Calculated properties

formula; symmetry; case; method; remark; result
reaction Ir(acac)* + H* → Ir* + Hacac* on Al/Ir-terminated IrAl(110); -; Hacac: acetylacetone (enol), acac: acetylacetonate; rev-vdW-DF2; this method missed its lab check; E_a relative to separately adsorbed reactants 1.69 eV
the gas-phase dissociative ionization e⁻ + n-C3F7 → C3F6 + F⁺ + 2 e⁻; -; parent molecule: heptafluoropropyl radical; PBE0-D3(BJ)//ωB97X-D3(BJ); not checked against measurements; thermodynamic energy threshold E_thr at 0 K 19.98 eV
bond-cleaving attack of water, assisted by H₃PO₄, on the Si–O bond of the SiON cluster model Si(NH₂)(OH)₂-OSiH₃ in the aqueous phase; -; 3 further explicit waters, etchant at 1 mol/L, associative path; PBE0-D3(BJ)/SMD//B3LYP-D4; "this method missed its lab check; probably overstates the barrier, as another protonated group would leave first"; "Gibbs free energy barrier at 25 °C (largest rise from the reactants or any preceding minimum, including off-path minima) 59.6 kJ/mol; base-10 logarithm of the per-bond Eyring rate in s⁻¹ at 25 °C and an etchant concentration of 1 mol L⁻¹ 2.4"
non-defective Si–O linkage near the a-SiO₂/a-InGaZnO₄ heterointerface (model 2); -; 0.8 Å into the amorphous SiO2 from interface 2, total charge 0, reaction: Si-O + H2O → Si-OH + H-O; DFT-r2SCAN; "one path at one site in one model; an end point may not be fully relaxed; more than one step, with one saddle converged; the path dips below its end; only H's modes are counted, with one too many at the saddle; not checked against measurements"; "zero-point vibrational energy (ZPVE) correction to the forward barrier height, with H -0.013 eV; zero-point energy contribution to the forward reaction barrier for deuterium -0.009 eV; ZPE(transition state) − ZPE(final state) for hydrogen 0.010 eV; ΔZPE of the reverse barrier with deuterium 0.007 eV; change in reaction energy due to zero-point energy, for hydrogen -0.023 eV; ΔE_ZPE (reaction, D) -0.017 eV"
hydroxyl-covered monoclinic ZrO₂(1̄11) with a bridging OH density of 4.5 × 10¹⁴ cm⁻²; -; "surface O atom (bonded to 2 H and Zr; donating an H bond to O; 0.9 Å above the adsorbate-free surface's top heavy atom) beside reacted acetic acid (split into C2H3O2 (on Zr) and H (on O)), coverage 0.75 per nm²"; HSE06 ΔSCF on r²SCAN+rVV10 geometries; "its lab check passed, but had no case like this; other products may be lower"; "oxygen 1s ionisation energy referred to the adsorbate-free surface's vacuum level after calibration against a single measured line 538.00 eV; oxygen 1s core-electron binding energy shift (ΔCEBE) from the same level in the substrate 3.37 eV"
substitutional Ta at the Ni site 2.1 Å below the Al/Ni-terminated NiAl(110) surface; -; -; rev-vdW-DF2; this method missed its lab check on pure metals; "substitution energy ΔE_sub (Ta source: solid Ta, Ni sink: bulk ferromagnetic Ni) 2.40 eV; energy change on moving the impurity to this site from an equivalent site 4.2 Å below the surface -0.21 eV"
the gas-phase dissociative ionization e⁻ + MoCp2F → MoCpF⁺ + Cp + 2 e⁻; -; -; B2GP-PLYP-D3(BJ)//ωB97X-D3(BJ); not checked against measurements; thermodynamic energy threshold E_thr at 0 K 10.25 eV
C–C scission C2(a) → 2 C(a) on the Ni(111) slab; -; -; harmonic transition-state theory on rev-vdW-DF2; this method missed its lab check on barriers; "log10(k_f/s⁻¹) at 200 °C -2.3; log10(k_f/s⁻¹) at 300 °C 0.4; log10(k_f/s⁻¹) at 400 °C 2.3; log10 of the backward rate constant in site⁻¹ s⁻¹ at 300 °C and unit coverages 3.7"
gas-phase reaction tmeda → CH3N(CH3)CHCH2 + HN(CH3)2; -; tmeda: tetramethylethylenediamine; transition-state theory on PBE0-D3(BJ) with Lindemann falloff; the same calculation in ωB97M-V missed its lab check on main-group rates; lg(k/s⁻¹) at 300 °C in 100 Pa of N₂ -9.6
a free-standing (101) film of 10 cation layers cut from polar orthorhombic (Pca21) HfO2; -; polar axis c, bare; one-shot HSE06 on r²SCAN+rVV10 orbitals and geometries; "not checked against measurements; it may have no barrier to the lower form; only metastable; the k-mesh can miss a band edge"; "bulk-referenced electron affinity (positive polarization face) -0.50 eV; electron affinity of the P− face measured from the bulk E_C 3.06 eV"
w-Al₀.₆₇Sc₀.₃₃N:Ga with Ga at 16.7% of cation sites; -; (0001) film at -3% biaxial strain, one quasi-random Al24Sc16Ga8N48 cell, uniform polarization reversal through the layered hexagonal structure; DFT-r2SCAN; not checked against measurements; "ferroelectric switching energy barrier 497.4 meV per formula unit; E_reversed − E_initial (dopants fixed in place) 1.3 meV per formula unit"
Rh; Fm3̄m, no. 225; under a constant hydrostatic pressure of 4 GPa, in tension along [100], other stresses relaxed, stress and strain counted from the hydrostatic state; DFT-r2SCAN; "run without spin, though a magnetic state lies lower at the highest stress; past the first instability in r2SCAN"; "[010] lateral strain at a longitudinal tensile strain of 12.5% -3.1 %; [010] lateral strain at a longitudinal tensile strain of 15% -3.6 %; [010] lateral strain at a longitudinal tensile strain of 17.5% -4.2 %; [010] lateral strain at a longitudinal tensile strain of 20% -4.8 %; [010] lateral strain at a longitudinal tensile strain of 22.5% -5.2 %; [010] lateral strain at a longitudinal tensile strain of 25% -5.6 %"
reaction RuCp2* + H* → Ru(Cp)* + CpH* on Ru(10-11); -; -; harmonic transition-state theory on rev-vdW-DF2; "this method missed its lab check on barriers; the path may rise further; a lower path, on which other bonds change too, may exist; only an estimate, as no saddle converged"; "base-10 logarithm of the per-site forward rate constant in s⁻¹ at 200 °C and unit coverages -2.9; base-10 logarithm of the per-site forward rate constant in s⁻¹ at 300 °C and unit coverages -0.2; base-10 logarithm of the per-site forward rate constant in s⁻¹ at 400 °C and unit coverages 1.8; log10 of the backward rate constant in site⁻¹ s⁻¹ at 300 °C and unit coverages -20.3"
amorphous mixed oxide of indium, gallium and zinc in the atomic proportions 1:4:1; -; Ga atom (bonded to 5 O at 1.87 to 2.09 Å), defect-free, quenched sample 2; LAK on r²SCAN geometries; "such values missed their lab check; a learned potential made the glass"; C_Q (e²qQ/h) of ⁷¹Ga 17.2 MHz
amorphous mixed oxide of indium, gallium and zinc in the atomic proportions 3:2:1; -; In atom (bonded to 5 O at 2.07 to 2.19 Å), defect-free, quenched sample 1; LAK on r²SCAN geometries; "such values missed their lab check, which had only other elements; a learned potential made the glass"; ¹¹⁵In quadrupolar coupling constant C_Q 191 MHz
isolated neutral N–Re atom pair; -; lowest electronic state found, spin-unrestricted; scalar-relativistic r²SCAN; spin-contaminated, so the true ground state's may differ; "N_α − N_β at R = 1.3 Å 0.00; N_α − N_β at R = 1.4 Å 0.00; N_α − N_β at R = 1.5 Å 0.00"
B- and P-doped silica glass with B:P:Si = 3:2:14 (simulated as Si₂₈B₆P₄O₇₅); -; one CH4 molecule, at one cell's bottleneck, in a ring of 5 Si, 1 B, 1 P and 7 O atoms, centred 1.93 Å from the nearest atom of the undisturbed glass, closest contact H to O 2.10 Å; r²SCAN+rVV10; the glass is a bond-switching model; "diffusion jump length λ 5.0 angstrom; maximum net host-atom displacement Δr_max for the jump 0.5 angstrom; saddle-point energy of that single hop relative to its higher-energy endpoint (lower-precision settings) 0.64 eV; single-hop migration barrier from the deeper site (coarser settings) 1.48 eV"
the second intermediate in the aqueous cleavage of the Ti-N bond of Ti(OOH)(OH)2-NHTi(OH)3 (a cluster model of titanium nitride in peroxide) by HO2⁻ (keeping its O-O bond); -; "3 further explicit waters, etchant at 1 mol/L, a path on which the metal first binds the new group; at this point: with the bond whole and a new group other than water on the metal"; ωB97M-V/SMD//B3LYP-D4; -; "bond order (Wiberg) of the Ti–N linkage to the departing fragment 0.54; central Ti atomic charge (IAO) 1.39 e; IAO charge q(N) of the leaving atom -0.97 e"
neutral loss of CHF on electron ionization of gaseous C₂HF₃ (products: CF₂⁺ + CHF + 2 e⁻); -; parent molecule: trifluoroethylene; PBE0-D3(BJ)//ωB97X-D3(BJ); -; thermodynamic energy threshold E_thr at 0 K 16.12 eV
MeSO3H adsorbed on hydroxylated α-Al2O3(0001), with 15.3 bridging OH per nm²; -; coverage 0.73 per nm², intact; r²SCAN+rVV10; "not checked against measurements; at best metastable, as a reacted form is lower in r2SCAN+rVV10"; energy of adsorption, negative when adsorption is favorable -0.67 eV
amorphous In-Ga-Zn oxide (In:Ga:Zn = 1:3:2); -; In atom (bonded to 6 O at 2.09 to 2.43 Å), defect-free, quenched sample 2; LAK on r²SCAN geometries; "such values missed their lab check, which had only other elements; a learned potential made the glass"; ¹¹⁵In quadrupolar coupling constant C_Q -190 MHz
N-on-O substitutional defect near the amorphous HfO₂/amorphous In₃GaZn₂O₈ heterointerface; -; 6.4 Å into the amorphous In3GaZn2O8 from interface 1; DFT-r2SCAN; "one site in one model; one charge is only metastable; the glass itself may hold the carrier; includes a wider rearrangement of the stack; the same calculation in HSE06 missed its lab check"; (+2/+1) charge transition level above the VBM of amorphous In₃GaZn₂O₈ 1.44 eV
rutile TiO₂ with 1 Ti replaced by Al and 1 interstitial hydrogen in a supercell of 8 formula units; -; lowest arrangement found, (101) film clamped to the lattice of RuO2, space group P1, the ideal rutile cell's axes; DFT (LDA); "not checked against measurements; for one orientation of the dopants; undoped rutile TiO2 comes out much too soft; includes local shifts around the defects"; "average Ti polar off-centering along a 0.009 angstrom; average b-axis polar displacement of titanium atoms 0.021 angstrom; mean polar off-centring of titanium along the c axis 0.040 angstrom; ionic polarisation (point-charge model, formal valences) 7.4 μC/cm²"
Al₂O₃/GaN(0001) interface; -; "Al atom (bonded to 4 O at 1.73 to 1.81 Å; 1.8 Å from the defect's centre; 1.5 Å into the amorphous Al2O3 from the interface at the Ga face (0001) of GaN) at an O vacancy (charge +2; 2.7 Å into the amorphous Al2O3 from the interface at the Ga face (0001) of GaN) in a stack"; HSE06 ΔSCF; "atoms' shifts narrowly missed their lab check; one small model of the interface; the glass has partly ordered; includes a wider rearrangement of the stack; atoms move off their sites; the frozen core made Al's shifts 12% off in test molecules"; core-level shift (CLS) of Al 2p from its mean binding energy inside the pristine (defect-free) amorphous Al₂O₃ -0.06 eV